amorphous Ga-Zn-O with Ga:Zn = 1:5, Zn atom (bonded to 5 O; 2.82 Å from the defect) at interstitial H (charge -1; as a hydroxyl; nearest metals Zn at 2.3 Å, Zn at 2.3 Å, Zn at 2.4 Å, Zn at 2.4 Å and Zn at 2.5 Å) by LAK on r²SCAN geometries (remark: such values missed their lab check; a learned potential made the glass; it may ionize in a larger cell; metals trap two of the electrons, and in HSE06 such forms are almost never as stable as charge +1; includes a lasting rearrangement of the glass) => ⁶⁷Zn quadrupolar coupling constant C_Q -12.9 MHz
Bi on Mo's site in free-standing monolayer 2H-MoTe2 by HSE06 (remark: such values missed their lab check) => (1+/0) CTL above the VBM 0.22 eV, (1+/0) CTL below the CBM 1.35 eV, absolute (+1/0) transition level (vacuum level = 0) -5.00 eV, (0/1-) CTL above the VBM 0.81 eV, (0/1-) CTL below the CBM 0.76 eV, absolute (0/-1) transition level (vacuum level = 0) -4.41 eV
ordered Mg0.5Zn0.5Se (space group P-4m2), interstitial Pd atom (Pd_i), an ordered alloy by HSE06 (remark: a lower state may be missing; less sure for a partly filled d or f shell; a charge may not be stable; the host's gap may be too narrow; this method missed its lab check) => (2+/1+) CTL above the VBM 0.12 eV, (2+/1+) CTL below the CBM 2.82 eV
metathesis reaction Pt(CH2CHCH2)2 + BH3 → PtH(CH2CHCH2) + BH2CH2CHCH2 in the gas phase by CCSD(T)//ωB97X-D3(BJ) (remark: not checked against measurements) => H(products) − H(reactants) at 298 K 98.5 kJ/mol
Ru_Sc substitutional defect at the coincidence-site interface of Al3Sc(111) and N-terminated WC-structured TaN(0001), one solute atom per 0.87 nm², matched at 1:4 surface cells, rotated by 0°, TaN strained by -1.6% and -1.6% by r2SCAN (remark: not checked against measurements; an idealized interface, with no sites tried inside the TaN; the conductor would break within itself first; the fracture surfaces are metastable) => substitutional-solute segregation energy to the Al3Sc fracture surface from bulk Al3Sc (negative for favorable segregation) -1.25 eV
β-phase Si3N4 (0001) surface functionalized with NH2 at 6.0 groups/nm² and NH at 6.0 groups/nm², etch step (*N)2(*NH)Sn(NH2) + HF(g) → (*N)2(*NH)SnF + NH3(g) (HF replacing NH2; Sn in place of the reacting Si atom), 1.50 nm² cell by HSE06-D3(BJ)//r²SCAN+rVV10 (remark: not checked against measurements) => energy change on adsorption of the intact reactant (negative if bound) -0.84 eV, ΔE (separated reactants → separated products) -0.56 eV, relative energy of the adsorbed product state (separated reactants = 0) -0.78 eV, energy required to desorb the volatile reaction product 0.22 eV
aqueous cleavage of the Si-H bond of SiH-H on an edge of a ten-atom cage cut from silicon and capped with H, as on a (100) face (a cluster model of silicon) by water (helped by NH3), 3 further explicit waters, etchant at 1 mol/L, associative path by LC-ωPBE-D3(BJ)/SMD//B3LYP-D4 (remark: this method missed its lab check) => largest free energy barrier at 25 °C measured from the reactants or any preceding minimum 91.1 kJ/mol, log10 of the per-bond transition state theory rate in s⁻¹ at 25 °C in 1 M etchant -3.2
InGaZnO4 in a low-density amorphous state at 5.53 g/cm³, O atom (bonded to 1 In, 1 Ga and 1 Zn; 3.03 Å from the defect) at two interstitial H from a split H2 (charge 0; as one H on metal and a hydroxyl; the metals nearest to either H are Zn at 1.7 Å, Zn at 1.7 Å, Zn at 2.3 Å, Ga at 2.4 Å and Ga at 2.6 Å) by LAK on r²SCAN geometries (remark: such values missed their lab check; a learned potential made the glass) => ¹⁷O quadrupole coupling constant (C_Q) 3.36 MHz
reaction IrCp(CO)2* → Ir(cyclo[CCHCHCHCH])(CO)2* + H* on Ir(211) precovered with 7.7 O per nm², 1.82 nm² cell by rev-vdW-DF2 (remark: further bonds break past the saddle) => C–H distance in the transition state, breaking bond 1.60 Å, magnitude of the imaginary frequency at the transition state in the rigid-slab approximation 761 cm-1, net QTAIM charge on the adsorbate in the transition state 0.04 e, zero-point energy correction to the forward activation energy -0.15 eV
amorphous Ga-Zn-O with Ga:Zn = 5:1, O atom (bonded to 3 Ga; 3.92 Å from the defect) at interstitial H (charge -1; as H on metal; nearest metals Ga at 1.6 Å, Ga at 1.6 Å, Ga at 2.9 Å, Ga at 3.0 Å and Ga at 3.3 Å) by r2SCAN (remark: such values missed their lab check; a learned potential made the glass; usually not the lowest form at this charge) => ¹⁷O quadrupole coupling constant (C_Q) 5.52 MHz, quadrupole asymmetry parameter η 0.10
gas-phase reaction Si(CH3)3(N(CH3)2) + PH3 → CH3Si(CH3)2PH2 + HN(CH3)2 by ωB97M-V//ωB97X-D3(BJ) => Eckart tunneling coefficient of the highest-lying transition state at 100 °C 1, Eckart tunneling coefficient of the highest-lying transition state at 200 °C 1, Eckart tunneling coefficient of the highest-lying transition state at 300 °C 1, Eckart tunneling coefficient of the highest-lying transition state at 400 °C 1
reaction 2 MoO2F2(g) + 3/2 CH3CH2I(g) → Mo(s) + MoOF4(g) + 3 CO(g) + 3 H2(g) + 3/2 HI(g) by rev-vdW-DF2 (remark: this method missed its lab check, putting depositions too far uphill) => ZPE-uncorrected reaction energy (electronic energies only) 6.01 eV, reaction free energy at 200 °C with each gas at 1 bar 2.09 eV, reaction free energy at 300 °C with each gas at 1 bar 1.45 eV, reaction free energy at 400 °C with each gas at 1 bar 0.81 eV
protolytic elimination of HBr from TaBr5 + H2O2 to form Ta(OOH)Br4 in the gas phase by ωB97X-D3(BJ) => interatomic distance R(Ta-O) of the newly created bond in the first product 1.97 Å, Mayer bond index for the Ta-O bond formed in the first product 1.37, Ta Hirshfeld charge (first product) 0.52 e, length of the newly formed H–Br bond in the second product 1.42 Å, H-Br Mayer BO (bond formed, product 2) 0.99
amorphous 5:1:6 indium-gallium-zinc oxide, O atom (bonded to 2 In, 1 Ga and 1 Zn; 2.67 Å from the defect) at an O vacancy holding one H (charge -1; as H on metal; the missing O was bonded to 2 In and 1 Ga; nearest metals Ga at 1.6 Å, In at 1.7 Å, In at 2.4 Å, Zn at 3.3 Å and Zn at 3.7 Å) by LAK on r²SCAN geometries (remark: such values missed their lab check; a learned potential made the glass; it may ionize in a larger cell; metals trap two of the electrons, and in HSE06 such forms are almost never as stable as charge +1) => ¹⁷O quadrupole coupling constant (C_Q) 2.91 MHz
rock-salt magnesium monoxide, Mg-site Re (Re_Mg), charge +3, spin 1, about D4h symmetry, nucleus: O with 6 Mg at 2.03 to 2.13 Å, 4.69 Å from the atom with the most spin, mean of 8 alike by r²SCAN on HSE06 geometries => electric quadrupole interaction constant eQV_zz/h of O-17 -0.19 MHz, local spin population from Voronoi analysis 0.001 electrons
WF6(ads) on clean Nb(110), coverage 0.81 per nm², intact by rev-vdW-DF2 (remark: the same calculation in r2SCAN+rVV10 missed its lab check; partly dissociated, with a bond stretched by over 18%; at best metastable, as a reacted form is lower in r2SCAN+rVV10) => adsorption energy (negative if bound) -2.50 eV
monoclinic hafnium(IV) oxide (space group P21/c), Sr–Li complex (Sr_Hf–Li_i), charge 0, spin 1/2, about C1 symmetry, nucleus: Hf with 7 O at 1.96 to 2.26 Å, 2.26 Å from the atom with the most spin by DD-PBE0 on HSE06 geometries (remark: this charge is never the stable one) => local spin population from Voronoi analysis -0.012 electrons
BAs (space group F-43m), O on As's site at the As core of the 30° Shockley partial, Burgers vector 1/6⟨112⟩, line along ⟨110⟩, glide plane (111), core structure: glide set, with its core atoms paired along the line, one defect per 13.5 Å of line by r2SCAN (remark: not checked against measurements) => Fermi level above the bulk VBM at which the defect in the bulk changes between charge states +1 and 0 0.07 eV, Fermi level above the bulk VBM at which the defect in the bulk changes between charge states 0 and -1 0.67 eV
amorphous In-Ga-O with In:Ga = 3:1, O atom (bonded to 3 In and 1 Ga at 1.95 to 2.35 Å), defect-free, quenched sample 8 by LAK on r²SCAN geometries (remark: such values missed their lab check; a learned potential made the glass) => ¹⁷O quadrupole coupling constant (C_Q) -1.51 MHz
added oxygen atom in amorphous Ni50Ta50, in one cell, at the most stable site, with nearby atoms Ta 2.05, Ta 2.06, Ta 2.06, Ta 2.07 Å away, without zero-point energy by PBEsol on rescaled r²SCAN geometries (remark: not checked against measurements; a learned potential made the glass) => solution energy per atom at the energetically most favourable site, relative to spin-triplet O2(g) -3.76 eV
O-deficient, La-doped monoclinic HfO2 (P21/c), 6.25% of cation sites holding La and 1.56% of O sites empty for charge neutrality, clamped to the polar phase's (111) plane at +3% biaxial strain, in its own lowest orientation, one quasi-random Hf30La2O63 cell by HSE06 on r²SCAN+rVV10 geometries (remark: not checked against measurements) => computed E_gap (counting any defect levels) 5.20 eV
ZrF4 + SiF2 → Zr(SiF3)F3 (insertion, gas phase) by ωB97X-D3(BJ) (remark: a species has a lower isomer) => Δ_rS(298 K, 1 bar) -151.2 J/(mol K), vibrational zero-point term in Δ_rH 7.7 kJ/mol
reaction SiCl4* → SiCl3* + Cl* on Si-terminated tetragonal MoSi2(112) precovered with 3.6 (Cp) per nm², 1.65 nm² cell by RPBE//rev-vdW-DF2 (remark: the barrier may be too high, as the path starts above the reactants' lowest state; the layer rearranges into a higher form than its reference, and a lower one may exist; the search may have missed a lower arrangement of the layer; the saddle is mainly another motion than the bond's breaking; the reactant is unbound in this method, so this means little) => barrier height from the adsorbed reactant to the transition state 4.30 eV
reaction Ti(CH3)2Cp2* → Ti(CH3)Cp2* + CH3* on Si-terminated C54-TiSi2(111) precovered with 17.6 Ti per nm², 1.82 nm² cell by r²SCAN+rVV10//rev-vdW-DF2 (remark: the same calculation in rev-vdW-DF2 missed its lab check on clean surfaces' barriers; the program warned about an electronic state; a lower path, on which other bonds change too, may exist; only an estimate, as no saddle converged; it binds differently on the clean surface) => difference in gas-referenced transition-state energy between the covered and clean surfaces (covered − clean) -1.98 eV
IrSi (iridium monosilicide) (space group Pnma), Br bound to the Ir vacancy by RPBE on rescaled r²SCAN geometries (remark: not checked against measurements; the lowest interstitial has a host atom off its site, which may take a high barrier to reach; the small cell strains the interstitial, raising its energy) => log10 of the vacancy concentration per host atom required to trap 50% of the Br at 100 °C -42.7, log10 of the vacancy concentration per host atom required to trap 50% of the Br at 400 °C -23.5, log10 of the vacancy concentration per host atom required to trap 50% of the Br at 800 °C -14.5
reaction chd* → cyclo[CH2CHCHCHCHCH]* + H* on Rh(111) precovered with 1.9 (MeCp) per nm², 1.57 nm² cell, chd: 1,3-cyclohexadiene by RPBE//rev-vdW-DF2 (remark: the saddle is mainly another motion than the bond's breaking) => barrier height from the adsorbed reactant to the transition state 0.40 eV
amorphous 1:4:1 indium-gallium-zinc oxide, O atom (bonded to 1 In and 2 Ga; 2.52 Å from the defect) (the higher in shift of 2 such) at an O vacancy holding one H (charge -1; as H on metal; the missing O was bonded to 1 In and 2 Ga; nearest metals Ga at 1.8 Å, Ga at 2.0 Å, In at 2.5 Å, Zn at 3.3 Å and Ga at 3.4 Å) by r2SCAN (remark: not checked against measurements; a learned potential made the glass; it may ionize in a larger cell; metals trap two of the electrons, and in HSE06 such forms are almost never as stable as charge +1; without the cell's charged background, about 0.2 eV higher per unit of positive charge; with the core hole its sign may differ) => ΔE_B(O 1s, initial state) with respect to the pristine-film O average 0.10 eV, O 1s binding energy shift without final-state effects, relative to the same atom in the absence of the defect 0.32 eV
w-aluminium nitride, C–C complex (C_N–C_N), charge +3, spin 1/2, about Cs symmetry, nucleus: Al with 3 N at 1.81 to 2.19 Å, 2 C at 1.93 to 2.24 Å and 2 Al at 2.61 Å, 2.24 Å from the atom with the most spin by PBEsol on HSE06 geometries (remark: the sign means little, as η is near 1) => ²⁷Al C_Q -19.1 MHz
process *cyclo-C5H5 → *CHCHCHCHCH on the Pt(111) facet by rev-vdW-DF2 (remark: not checked against measurements) => surface reaction energy ΔE, each adsorbate in its own cell 0.36 eV
α-quartz SiO2(0001) with 9.7 geminal silanols per nm², reaction O-H* + WF6 → O-WF5* + HF (first ligand exchange), 1.44 nm² cell by r²SCAN+rVV10 => ZPE(TS) − ZPE(adsorbed reactants) -0.04 eV, change in zero-point energy from the separated reactants to the transition state -0.03 eV, zero-point energy correction to the adsorption energy before reaction 0.01 eV, ZPE contribution to ΔE_rxn (separated products relative to separated reactants) -0.08 eV
Si-N bond-breaking reaction in wet etching of silicon nitride (modeled as a Si(NHSiH3)2(NH2)-NHSiH3 cluster) by aqueous OH⁻ with N(CH3)4⁺, 3 further explicit waters, etchant at 1 mol/L, its parts already together, associative path by r²SCAN-D4/SMD//B3LYP-D4 (remark: this method missed its lab check; ωB97M-V's Si-N barriers are far below those from measured etch rates) => largest free energy barrier at 25 °C measured from the reactants or any preceding minimum 45.3 kJ/mol, log10 of the reaction rate per bond in 1/s from the Eyring equation at 25 °C with the preassociated etchant complex at 1 M 4.9
a shorted capacitor of polar (Pca21) Hf0.5Zr0.5O2 (111) between Rh(111) electrodes, 6 cation planes thick, ordered alloy, fcc Rh strained to fit the film, abrupt single-domain model, polarization counted from cubic fluorite, with 1/2 N added for each outermost cation at its top interface, polarized toward the top interface, at the interface that the polarization points toward by r²SCAN+rVV10 (remark: not checked against measurements) => greatest out-of-plane protrusion of the film's O atoms past its interfacial cation layer 0.93 Å